Simulation summary

crystal & symmetry & theory & remark & energy of mixing from Hf2ZrTi2N5 and Mo2ZrTi2N5 in the C2/m structure [meV/atom] \\
\hline
HfMoZrTi2N5 & Cm & DFT (PBEsol) & doubtful: the cell and its end members may not have kept one structure & -3.520 \\